First-principles data

With PBE0-D3(BJ), we obtain for gaseous BH3(PH3) a dipole moment of 3.94 D, a HOMO energy of -8.63 eV, a calculated HOMO-LUMO gap of 8.11 eV, a zero-point energy of 148.6 kJ/mol, a standard entropy at 298 K of 259 J/(mol K) and a harmonic wavenumber of the strongest infrared band of 2544 cm-1. Calculations on an O atom (bonded to 1 In and 2 Zn; 3.40 Å from the defect) at an O vacancy holding one H (charge -1; as H on metal; the missing O was bonded to 2 In, 1 Ga and 1 Zn; nearest metals Zn at 1.6 Å, In at 2.0 Å, In at 2.7 Å, Ga at 3.3 Å and Zn at 3.4 Å) in amorphous InGaZnO4 of low density (5.53 g/cm³) with HSE06 on r2SCAN geometries (remark: such values missed their lab check; a learned potential made the glass; metals trap two of the electrons, and in HSE06 such forms are almost never as stable as charge +1; includes a lasting rearrangement of the glass) yield a quadrupole coupling C_Q of ¹⁷O of 4.91 MHz. With rev-vdW-DF2, we obtain for dissociation of adsorbed SiH2CH3 into SiHCH3* and H* on Si-terminated CoSi2(111) a Si-H distance in the transition state (breaking bond) of 2.15 Å, a magnitude of the transition state's imaginary frequency (rigid slab) of 184 cm-1, a net Bader charge on the adsorbate in the transition state of -0.25 e and a zero-point correction to the forward barrier of -0.05 eV. Calculations on the gas-phase dissociative ionization e⁻ + Ru(Me-amd)2 → Ru(Me-amd) + Me-amd⁺ (rearranged) + 2 e⁻ (Me-amd: N,N'-dimethylacetamidinato) with B2GP-PLYP-D3(BJ)//ωB97X-D3(BJ) (remark: not checked against measurements; a ground state's spin is unsure) yield a thermochemical threshold energy at 0 K of 12.80 eV. With TASK on r2SCAN+rVV10 geometries, we obtain for a polar Pca2_1 ZrO2(001) slab between the (111) faces of two aluminum electrodes shorted together (8 cation planes thick, fcc Al strained to fit the film, abrupt single-domain model, polarization counted from cubic fluorite) (remark: the same calculation in HSE06 missed its lab check; the electrode is strained by up to 6.5%) an electron barrier (interface that the polarization points away from) of 1.63 eV, an electron barrier (interface that the polarization points toward) of 1.77 eV, a hole barrier (interface that the polarization points away from) of 3.45 eV and a hole barrier (interface that the polarization points toward) of 3.31 eV. Calculations on an ordered monolayer of the thiol C12H26S (R-SH → RS* + H*, R = dodecyl, H* on a surface anion) on bare rutile SnO2(110) with optB88-vdW on rev-vdW-DF2 geometries (remark: not checked against measurements; sensitive to the slab's thickness; a small difference, which magnifies errors; at one density or more, the slab's gap closes, so charge may pass between its sides) yield a reaction energy per added molecule (on going from 3.11 to 4.66 per nm², negative if favourable) of -1.5 eV. Calculations on gaseous InEtCl2 (name: dichloro(ethyl)indium) with CCSD(T)//ωB97X-D3(BJ) (remark: not checked against measurements) yield a vertical ionization energy of 10.35 eV, an adiabatic ionization energy of 9.42 eV, a vertical electron affinity of 0.27 eV, an adiabatic electron affinity of 1.62 eV and an anion vertical detachment energy of 2.59 eV. With ωB97M-V//ωB97X-D3(BJ), we obtain for gaseous SiH3(NCO) (name: (isocyanato)silane) (remark: not checked against measurements) a vertical ionization energy of 11.10 eV and an adiabatic ionization energy of 10.78 eV. Calculations on the gas-phase protolysis Pt(acac)2 + HCOOH → Pt(HCOO)(acac) + Hacac (Hacac: acetylacetone (enol), acac: acetylacetonate) with ωB97M-V//ωB97X-D3(BJ) (remark: this method missed its lab check on transition metals' reaction enthalpies) yield a reaction enthalpy at 298 K of 56.1 kJ/mol, a Gibbs energy of reaction at 100 °C and 1 bar of 47.6 kJ/mol, a Gibbs energy of reaction at 200 °C and 1 bar of 44.9 kJ/mol, a Gibbs energy of reaction at 300 °C and 1 bar of 42.0 kJ/mol and a Gibbs energy of reaction at 400 °C and 1 bar of 39.1 kJ/mol. With ωB97M-V//r2SCAN+rVV10, we obtain for the reaction Hf* + F* + SiH4(g) → HfH* + SiH3F(g) at a top Hf atom (originally bonded to 5 F and 1 O) on amorphous HfO2 with 6.7 F per nm² (1.19 nm² cell) (remark: not checked against measurements; one patch of a glass that a learned potential made; the surface is metastable, as it has a lower form) a reaction energy of the ligand's uptake of 0.95 eV. Calculations on a single Sr atom inserted into an amorphous SiCN:H network with 39 at.% H (charge 0, mean over cells' lowest sites) with r²SCAN (remark: this method missed its lab check; the glass is a bond-switching model) yield a distance from Sr to its nearest atom of 2.45 Å. Calculations on orthorhombic Al3NiY in Pnma (r2SCAN structure, axes b < a < c) with r2SCAN with spin–orbit coupling yield a ballistic conductance per area (across the (111) plane) of 0.524 ×10¹⁵ S/m². With r2SCAN+rVV10, we obtain for the reaction Nb-O + H2O → Nb-OH + H-O of one molecule with one Nb-O bond in amorphous-phase Nb2O5 (at one 1.88 Å bond picked for a low transition state, with the attacked Nb bonded to 5 O, and the leaving O to 2 Nb at an angle of 99° to the bond, in the product) (remark: a learned potential made the glass; other bonds change too; the molecule splits at another bond first; the attacked bond doesn't fully break) a Bader charge of the attacked Nb of 2.77 e, a Bader charge of the leaving O of -1.23 e, a Bader charge of the molecule's O of -1.23 e and a Bader charge of the transferred H of 0.66 e. Calculations on SiClF3 adsorbed on Si-terminated NbSi2(10-12) with rev-vdW-DF2 yield a zero-point energy change on adsorption of 0.02 eV, a net Bader charge on the adsorbate of -0.06 e, a work function change on adsorption (one adsorbate per 1.53 nm²) of -0.02 eV and a highest harmonic wavenumber of the adsorbate of 961 cm-1. With ωB97X-D3(BJ), we obtain for gaseous InCl(OEt)⁺ (singlet, cation of: chloro(ethoxo)indium) (remark: the ion is at best metastable) a zero-point energy of 1.942 eV. With transition-state theory with Eckart tunneling on PBE0-D3(BJ)//ωB97X-D3(BJ), we obtain for the gas-phase ligand exchange GeCl4 + SiH2I2 → GeCl3I + SiH2ClI (remark: not checked against measurements) a log10 of the rate constant in cm³ molecule⁻¹ s⁻¹ (100 °C, high-pressure limit) of -33.5, a log10 of the rate constant in cm³ molecule⁻¹ s⁻¹ (200 °C, high-pressure limit) of -29.6, a log10 of the rate constant in cm³ molecule⁻¹ s⁻¹ (300 °C, high-pressure limit) of -27.0 and a log10 of the rate constant in cm³ molecule⁻¹ s⁻¹ (400 °C, high-pressure limit) of -25.2. With rev-vdW-DF2, we obtain for WOCl_ads → WO_ads + Cl_ads on silicon-terminated tetragonal WSi2(112) (remark: this method puts whole depositions too far uphill) a reaction energy (each species adsorbed separately) of 0.09 eV. With rev-vdW-DF2, we obtain for the surface reaction cyclo[CH(O)CHCHCHCHCH](ads) → C6H6(ads) + O(ads) on Ir(211) (remark: this method missed its lab check) an activation barrier from the adsorbed reactant of 0.95 eV. Calculations on wurtzite AlN doped with 33.3% Y on the cation sites ((0001) film at +2% biaxial strain, one quasi-random Al32Y16N48 cell, single domain) with LDA (remark: not checked against measurements) yield an elastic constant C11 of 243 GPa, an elastic constant C12 of 127 GPa, an elastic constant C13 of 119 GPa, an elastic constant C33 of 199 GPa and an elastic constant C44 of 88 GPa. With r2SCAN+rVV10, we obtain for the reaction B(CH3)3(g) → B(CH3)2* + CH3* (dissociative adsorption) at two neighbouring top atoms (bare Si and bare Si) on otherwise H-passivated 4H-SiC(0001) (0.98 nm² cell) (remark: this method missed its lab check on barriers; a spin crossing wasn't calculated; its electronic state is in doubt) a transition-state energy (relative to the separated reactants) of -0.61 eV. With ωB97X-D3(BJ), we obtain for gaseous ZrCl2(OH) (name: dichloro(hydroxo)zirconium) a Hirshfeld charge on the Zr atom of 0.62 e, a Hirshfeld charge on each Cl atom of -0.23 e, a Hirshfeld charge on the hydroxo ligand of -0.17 e, a Hirshfeld spin population on the Zr atom of 0.96, a Hirshfeld spin population on each Cl atom of 0.01 and a Hirshfeld spin population on the hydroxo ligand of 0.01. Calculations on an O atom (bonded to 2 In and 2 Zn; 3.24 Å from the defect) at an O vacancy holding one H (charge +1; as H on metal; the missing O was bonded to 3 In; nearest metals In at 2.1 Å, In at 2.1 Å, In at 2.6 Å, In at 3.3 Å and Zn at 3.5 Å) in amorphous InGaZnO_x (In/Ga/Zn molar ratio 2/1/2) with HSE06 on r2SCAN geometries (remark: such values missed their lab check; a learned potential made the glass) yield a quadrupole coupling C_Q of ¹⁷O of 3.59 MHz. With optB88-vdW//rev-vdW-DF2, we obtain for the dissociation of Al(N(CH3)2)F2* into AlF2* and N(CH3)2* on Al-terminated Al3Ta(110) (remark: the same calculation in rev-vdW-DF2 missed its lab check) an activation barrier from the adsorbed reactant of 1.12 eV and an energy of the transition state relative to the gas-phase reactant of -1.65 eV. Calculations on the gas-phase dissociative electron attachment e⁻ + GeF4(SMe2) → GeF3(SMe2) + F⁻ with ωB97M-V//ωB97X-D3(BJ) (remark: not checked against measurements) yield a thermochemical threshold energy at 0 K of 1.67 eV. With r2SCAN+rVV10//rev-vdW-DF2, we obtain for SiCl3CH3 adsorbed on Si-terminated NiSi2(111) (remark: the same calculation in rev-vdW-DF2 missed its lab check on binding energies) a harmonic free energy of adsorption at 10 Pa (200 °C) of 0.78 eV, a harmonic free energy of adsorption at 10 Pa (300 °C) of 1.02 eV and a harmonic free energy of adsorption at 10 Pa (400 °C) of 1.25 eV. With transition-state theory on rev-vdW-DF2//r2SCAN+rVV10, we obtain for the reaction Si3H8(g) → SiH(SiH3)2* + H* (dissociative adsorption) at the two atoms of one dimer (bare Si and bare Si) on clean Si(001)-2×1 (2.36 nm² cell) (remark: r2SCAN+rVV10 missed its lab check on barriers) a log10 of the rate of crossing the barrier in s⁻¹ (from the gas at 1 Torr, per free site, 400 °C) of 3.4, a log10 of the rate of crossing the barrier in s⁻¹ (from the gas at 1 Torr, per free site, 600 °C) of 2.8, a log10 of the rate of crossing the barrier in s⁻¹ (from the gas at 1 Torr, per free site, 800 °C) of 2.5, a log10 of the rate of crossing the barrier in s⁻¹ (from the gas at 1 Torr, per free site, 1000 °C) of 2.3, a log10 of the rate constant of crossing the barrier in s⁻¹ (from the adsorbed state, 400 °C) of 10.0 and a log10 of the rate constant of crossing the barrier in s⁻¹ (from the adsorbed state, 600 °C) of 10.5. With r²SCAN, we obtain for a free-standing 0.99 nm thick (110) film of CuAl2 in I4/mcm (9 atomic layers, both faces Al-terminated and cut 1.35 Å above the next Al layer, with 4.9 O atoms/nm² adsorbed in an ordered layer on the top face) (remark: this method missed its lab check on elements' work functions) a work function (mean of the top and bottom faces) of 4.97 eV. Calculations on Rh(CO)⁻ formation through loss of neutral NH3 in DEA to gaseous Rh(CO)(NH3) with B2GP-PLYP-D3(BJ)//ωB97X-D3(BJ) (remark: not checked against measurements) yield a thermochemical threshold energy at 0 K of -0.15 eV. With PBE0-D3(BJ)//ωB97X-D3(BJ), we obtain for Pt(PF3)2⁻ formation through loss of neutral PF3 in DEA to gaseous Pt(PF3)3 (remark: not checked against measurements) a thermochemical threshold energy at 0 K of 0.32 eV. With r2SCAN+rVV10, we obtain for the reaction N-H* + Mo(MeCp)(CO)2(NO) → N-Mo(CO)2(NO)* + MeCpH (Mo(MeCp)(CO)2(NO) = dicarbonyl(methylcyclopentadienyl)(nitrosyl)molybdenum) on a-Si3N4 surface bearing 4.3 NH2 groups and 4.3 NH groups per nm² (1.16 nm² cell) (remark: its edge-sharing tetrahedra may be unusually reactive; one patch of a glass that a learned potential made; the slab has a lower form) a length of the new Mo-N bond in the product of 2.06 Å. Calculations on hexafluoroacetylacetone (enol) adsorbed on bare β-Ga2O3(010) (coverage 0.73 per nm², reacted: split into C5HO2F6 (on Ga and O) and H (on O), 1 O-H bond opened) with RPBE-D3//r2SCAN+rVV10 (remark: not checked against measurements; the surface is metastable, as it has a lower form; other products may be lower) yield a reactive adsorption energy from the gas (negative if exothermic) of -2.15 eV. With optB88-vdW//rev-vdW-DF2, we obtain for the reaction RhCp(CO)2* + H* → Rh(CO)2* + CpH* on Rh(111) (remark: the same calculation in rev-vdW-DF2 missed its lab check; the path may rise further; only an estimate, as no saddle converged) an activation barrier from the separately adsorbed reactants of 0.39 eV.